DFT results

With r2SCAN+rVV10, we obtain for monoclinic BaAu2Bi2 (No. 11) an ε2 at 3 eV excluding the intraband (Drude) term of 13 and an ε2 at 5 eV excluding the intraband (Drude) term of 6.7.
Calculations on tetragonal SrAgZnSn2 (No. 119) with r2SCAN meta-GGA yield an ε2 at 3 eV excluding the intraband (Drude) term of 15 and an ε2 at 5 eV excluding the intraband (Drude) term of 5.1.
Calculations on tetragonal MnNi5Sb (No. 123) with r2SCAN meta-GGA yield an ε2 at 0.5 eV excluding the intraband (Drude) term of 67, an ε2 at 0.75 eV excluding the intraband (Drude) term of 55, an ε2 at 1 eV excluding the intraband (Drude) term of 45, an ε2 at 1.25 eV excluding the intraband (Drude) term of 46, an ε2 at 1.5 eV excluding the intraband (Drude) term of 41 and an ε2 at 2 eV excluding the intraband (Drude) term of 24.
With r2SCAN meta-GGA, we obtain for rhombohedral SrMg2Zn2Sn2 (No. 166) an ε2 at 0.5 eV excluding the intraband (Drude) term of 1.6, an ε2 at 0.75 eV excluding the intraband (Drude) term of 10, an ε2 at 1 eV excluding the intraband (Drude) term of 31, an ε2 at 1.25 eV excluding the intraband (Drude) term of 32, an ε2 at 1.5 eV excluding the intraband (Drude) term of 32 and an ε2 at 2 eV excluding the intraband (Drude) term of 27.
Calculations on Nb3Cu4Si4 (Immm) with r2SCAN meta-GGA yield an ε2 at 0.5 eV excluding the intraband (Drude) term of 43, an ε2 at 0.75 eV excluding the intraband (Drude) term of 31, an ε2 at 1 eV excluding the intraband (Drude) term of 26, an ε2 at 1.25 eV excluding the intraband (Drude) term of 24, an ε2 at 1.5 eV excluding the intraband (Drude) term of 22 and an ε2 at 2 eV excluding the intraband (Drude) term of 21.
With r2SCAN meta-GGA, we obtain for tetragonal Ca2Cu4AgGe3 (No. 115) an ε2 at 0.5 eV excluding the intraband (Drude) term of 75, an ε2 at 0.75 eV excluding the intraband (Drude) term of 43, an ε2 at 1 eV excluding the intraband (Drude) term of 25, an ε2 at 1.25 eV excluding the intraband (Drude) term of 21, an ε2 at 1.5 eV excluding the intraband (Drude) term of 19 and an ε2 at 2 eV excluding the intraband (Drude) term of 10.
Calculations on ZrTi2Co (P4/mmm) with r2SCAN meta-GGA yield an ε2 at 3 eV excluding the intraband (Drude) term of 20 and an ε2 at 5 eV excluding the intraband (Drude) term of 8.9.
With r2SCAN meta-GGA, we obtain for hexagonal Hf4InAsN2 (No. 187) an ε2 at 3 eV excluding the intraband (Drude) term of 15 and an ε2 at 5 eV excluding the intraband (Drude) term of 7.6.
Calculations on orthorhombic PdPt6Ag (No. 38) with r2SCAN meta-GGA yield an ε2 at 3 eV excluding the intraband (Drude) term of 11 and an ε2 at 5 eV excluding the intraband (Drude) term of 5.3.
With r2SCAN meta-GGA, we obtain for orthorhombic Sc6Ni2Pt (No. 71) an ε2 at 0.5 eV excluding the intraband (Drude) term of 63, an ε2 at 0.75 eV excluding the intraband (Drude) term of 39, an ε2 at 1 eV excluding the intraband (Drude) term of 27, an ε2 at 1.25 eV excluding the intraband (Drude) term of 27, an ε2 at 1.5 eV excluding the intraband (Drude) term of 27 and an ε2 at 2 eV excluding the intraband (Drude) term of 21.
Calculations on rhombohedral Y2Zn16Ga (No. 160) with r2SCAN meta-GGA yield an ε2 at 0.5 eV excluding the intraband (Drude) term of 60, an ε2 at 0.75 eV excluding the intraband (Drude) term of 56, an ε2 at 1 eV excluding the intraband (Drude) term of 52, an ε2 at 1.25 eV excluding the intraband (Drude) term of 38, an ε2 at 1.5 eV excluding the intraband (Drude) term of 33 and an ε2 at 2 eV excluding the intraband (Drude) term of 33.
Calculations on Rh5Al2Si (Pbam) with r2SCAN meta-GGA yield an ε2 at 0.5 eV excluding the intraband (Drude) term of 58, an ε2 at 0.75 eV excluding the intraband (Drude) term of 52, an ε2 at 1 eV excluding the intraband (Drude) term of 47, an ε2 at 1.25 eV excluding the intraband (Drude) term of 35, an ε2 at 1.5 eV excluding the intraband (Drude) term of 32 and an ε2 at 2 eV excluding the intraband (Drude) term of 28.